Computed values

| Formula | Space group | Case | Functional | Remark | Result |
|---|---|---|---|---|---|
| bare Si(100), with buckled dimers (p(2×2)) | - | Cl atom (in AlCl2; bonded to Al; one of 2 alike) of reacted AlMeCl2 (split into AlCl2 (on Si) and CH3 (on Si)), coverage 0.85 per nm² | HSE06 ΔSCF on r2SCAN+rVV10 geometries | not checked against measurements; other products may be lower | core-level Cl 2p3/2 binding-energy shift (relative to Cl bonded to Al in gaseous AlMeCl2) -1.33 eV |
| P2O5-SiO2 glass with an atomic ratio Si:P of 8:1 (model composition Si32P4O74) | - | reaction P=O + HF → P(F)-OH of one molecule with one P=O bond, at one 1.45 Å bond picked for a low transition state, with the attacked P bonded to 4 O, and the double bond's O to 1 P | r2SCAN on r2SCAN+rVV10 geometries | not checked against measurements; the glass is a bond-switching model | energy of the molecular precursor state relative to the gas-phase molecule plus the empty glass -0.50 eV |
| amorphous WO3, OH coverage 4.1 nm⁻² (native WOx model) | - | reaction Mo(C6H6)2 → C12H11Mo* + H* (by C-H scission), 1.46 nm² cell, gas at 10 Pa | transition-state theory on rev-vdW-DF2//r2SCAN+rVV10 | this method missed its lab check on sticking probabilities; a higher saddle may lie on the way; a lower path may exist; an electron probably moves on adsorption; may be too low, as electrons probably enter the slab's coarsely sampled conduction band; one patch of a glass that a learned potential made; the adsorbed molecule is an ion; the path was followed in a higher electronic state; with estimated vibrations | log10 of the forward rate constant from the adsorbed state (s⁻¹) at 250 °C -2.8 |
| two-atom system of uncharged Cu and As in free space | - | lowest electronic state found, classical scattering by the repulsive part of the potential, by centre-of-mass energy | scalar-relativistic MP2 | not checked against measurements | momentum-transfer cross section at 100 eV 3.59 Å²; momentum-transfer cross section at 300 eV 2.31 Å² |
| F at the Σ5 (210)[001] symmetric tilt grain boundary of Rh (fcc) | - | interstitial, 3.1 solute atoms per nm² | r2SCAN + Landauer transport | this method missed its lab check on pure metals' clean boundaries; the solute changed the boundary's structure; may not be converged | added area-specific resistance vs. the undoped boundary 0.176 fΩ m²; Sharvin-corrected specific resistance 0.485 fΩ m²; mean reflection coefficient for electrons 53.3 %; Landauer conductance per unit cross-sectional area 1.099 ×10¹⁵ S/m² |
| 5-atom Mo cluster on bare C54-TiSi2(001) | - | unreacted with the surface | r2SCAN+rVV10 | this method missed its lab check; rests on an intact structure that is metastable against reacting with the surface; the thin slab distorts; the surface is metastable, as it has a lower form | energy of the heaped or upright form less the flat-lying form -0.14 eV |
| aqueous conversion of [Hf(C10H12N2O8)(H2O)2] (dodecahedral, singlet, ligand bound by 2 amine N and 4 carboxyl O) to [Hf(C10H12N2O8)(H2O)] (pentagonal bipyramidal, singlet, ligand bound by 2 amine N and 4 carboxyl O) | - | balanced by liquid water; ligand, in any protonation state: ethylenediaminetetraacetate | ωB97M-V/SMD//B3LYP-D4 with no outer waters | not checked against measurements | standard ΔG at 25 °C 18.4 kJ mol⁻¹ |
| amorphous In-Ga-Zn oxide (In:Ga:Zn = 1:4:1) | - | O atom (bonded to 3 Ga and 1 Zn at 1.88 to 2.11 Å), defect-free, quenched sample 1 | r2SCAN with semicore states | such values missed their lab check; a learned potential made the glass | ¹⁷O quadrupolar coupling constant C_Q -1.94 MHz |
| reaction 2 RuCp2(g) + 3 SiH3N(CH3)2(g) → Ru2Si3(s) + 3 CH3NCH2(g) + 10 C2H2(g) + 6 H2(g) | - | - | CCSD(T) with measured sublimation enthalpies and rev-vdW-DF2's formation energy of the solid | - | ΔH(298 K) of reaction 19.43 eV |
| Co (0001), bare | - | reaction MoOCl4 → MoOCl3* + Cl*, 0.84 nm² cell, gas at 10 Pa | transition-state theory on r2SCAN+rVV10 | this method missed its lab check on sticking probabilities; a lower path may exist; its electronic state is in doubt; the adsorbed molecule has a nearly broken bond; with estimated vibrations | Arrhenius activation energy at 250 °C, relative to the adsorbed state 0.40 eV; log10 of the frequency factor for reaction of the adsorbed molecule in s⁻¹ at 250 °C 12.5; log10 of the forward rate constant from the adsorbed state (s⁻¹) at 250 °C 8.7; log10 of the forward rate per site in s⁻¹ at 250 °C, ignoring the reverse reaction 4.2 |
| cyclo[C(CC)CHCHCHCHCH] adsorbed on Mo(111) | - | - | optB88-vdW//rev-vdW-DF2 | the same calculation in rev-vdW-DF2 missed its lab check | ΔE_form (ref. CH4(g) and H2(g)) 6.87 eV |
| interstitial Ni in amorphous Si3N4 | - | charge +1, mean over cells | HSE06 on r2SCAN geometries | not checked against measurements; a learned potential made the glass; the guest binds to a flaw of the glass in some cells; a lower path may be missing | effective migration barrier over 10 Å, measured from the lowest site 2.48 eV |
| Al-for-W substitution in a metal-insulator-metal structure (W(110) electrodes, amorphous Al2O3, 6.2 excess O per nm²) | - | in the electrode's outer plane at interface 1, at a site bonded to 2 O + 6 W, 8.8×10¹³ per cm² | LAK | one site in one model; unstable Bader basins | qB(Al), the net Bader charge 1.77 e |
| amorphous InGaZnO4 of low density (5.53 g/cm³) | - | O atom (bonded to 3 Ga at 1.84 to 1.95 Å), defect-free, quenched sample 1 | HSE06 on r2SCAN geometries | such values missed their lab check; a learned potential made the glass | ¹⁷O quadrupolar coupling constant C_Q 6.29 MHz |
| amorphous In-Ga-Zn oxide (In:Ga:Zn = 2:1:1) | - | O atom (bonded to 1 In and 3 Zn; 1.99 Å from the defect) at interstitial H (charge -1; as a hydroxyl; nearest metals In at 2.6 Å, Zn at 2.6 Å, In at 2.6 Å, In at 2.6 Å and Zn at 2.7 Å) | r²SCAN | not checked against measurements; a learned potential made the glass; it may ionize in a larger cell; metals trap two of the electrons, and in HSE06 such forms are almost never as stable as charge +1; without the cell's charged background, about 0.2 eV higher per unit of positive charge; with the core hole its sign may differ | initial-state O 1s core-level shift (CLS) from the mean O binding energy in the defect-free film -0.02 eV; ΔEB(O 1s, initial state) with respect to the same site in the defect-free cell -0.52 eV |
| InSb | F-43m | glide on (111) with slip vector 1/2[1-10], in the shuffle set, under 3% compressive strain along the plane's normal, counting the work against that constant stress | r²SCAN | not checked against measurements | unstable SFE with out-of-plane relaxation only 730 mJ/m²; fractional slip displacement at the energy maximum, relaxed only along the plane normal 0.5; peak restoring shear stress from the GSFE curve, normal-only relaxation 5.46 GPa |
| bare CoSi2(111), ending in a Si-Co-Si trilayer versus amorphous SiO2 with 4.1 OH per nm² | - | initial uptake of HfCl4 with no inhibitor, precursor at 10 Pa | transition-state theory on rev-vdW-DF2//r2SCAN+rVV10 (no better than guessing on published processes) | this method missed its lab check on sticking probabilities; first steps on ideal surfaces, not a film's selectivity; one patch of a glass that a learned potential made; the limits are for a further step that takes 1 s or no time; the slab has a lower form; this approach missed its lab check on selectivity; uptake on CoSi2(111) may be too high | lower limit of log10 of the uptake rate on CoSi2(111) over that on SiO2 at 150 °C -6.7; lower limit of log10 of the uptake rate on CoSi2(111) over that on SiO2 at 250 °C -8.3; lower limit of log10 of the uptake rate on CoSi2(111) over that on SiO2 at 350 °C -9.0; log10(r_CoSi2(111)/r_SiO2) upper bound (150 °C) 0.1; log10(r_CoSi2(111)/r_SiO2) upper bound (250 °C) 0.4; log10(r_CoSi2(111)/r_SiO2) upper bound (350 °C) 1.0 |
| Al2CaZn2 | I4/mmm | - | TASK | not checked against measurements | G/A (ballistic) across (001) 0.559 ×10¹⁵ S/m²; G/A (ballistic) across (100) 0.625 ×10¹⁵ S/m²; G/A (ballistic) across (110) 0.624 ×10¹⁵ S/m²; G/A (ballistic) across (101) 0.648 ×10¹⁵ S/m²; G/A (ballistic) across (111) 0.633 ×10¹⁵ S/m²; orientation-averaged ballistic conductance per unit area 0.627 ×10¹⁵ S/m² |
| Ta | Im-3m | free-standing 0.46 nm diameter [100] nanowire, 3 atoms per repeat, 300 K, current along the wire | r²SCAN | not checked against measurements; magnetic here, unlike the bulk, perhaps spuriously; functionals differ widely on its moments; another spin state competes | ballistic Landauer conductance 2.02 G₀; ballistic electrical conductance divided by cross-section area 0.955 ×10¹⁵ S/m²; ballistic conductance per unit area relative to bulk 0.543; fraction of bulk conductivity at the same constant scattering time 0.402; percentage of ballistic conductance carried by majority-spin electrons 25 % |
| a-In-Zn-O (In:Zn = 5:1) containing an O_i defect | - | at a site where it rests at charge 0 as a peroxide ion, with O bonded to In at 2.12 Å, In at 2.19 Å, and O bonded to In at 2.18 Å, In at 2.42 Å | r²SCAN | a learned potential made the glass; not checked against measurements, and a related check on crystals missed; the RPA puts such levels lower in energy; one site in one model | (0/2-) charge transition level below the CBM 0.20 eV |
| SiClI2(ads) → SiClI(ads) + I(ads) on Si-terminated tetragonal WSi2(112) | - | - | optB88-vdW//rev-vdW-DF2 | the same calculation in rev-vdW-DF2 missed its lab check | forward activation barrier from the adsorbed reactant 0.13 eV |
| adsorbed SiN(C(CH3)(NCH3))(CH3) on the (10-15) surface of ruthenium | - | - | RPBE//rev-vdW-DF2 | the same calculation in rev-vdW-DF2 missed its lab check | formation energy (gas-phase reference states: CH4, NH3, SiH4, H2) 2.27 eV |
| gaseous OsCl4 | - | name: osmium tetrachloride | ωB97M-V//ωB97X-D3(BJ) | a ground state's spin is unsure | ground-state spin multiplicity (2S + 1) 5 |
| TiN (100), bare | - | reaction [CH3O]* + Hf(NMe2)4 → NMe2* + [CH3O]Hf(NMe2)3 (Hf(NMe2)4 = tetrakis(dimethylamido)hafnium) at a full inhibitor layer of trimethoxy(propyl)silane (bound by Si(nPr)(OMe)3 → SiC5H13O2* + CH3O*; 1.7 per nm²), 1.78 nm² cell | rev-vdW-DF2//r2SCAN+rVV10 | not checked against measurements; an unconfirmed saddle; its electronic state is in doubt | transition-state energy relative to the adsorbed state 1.23 eV |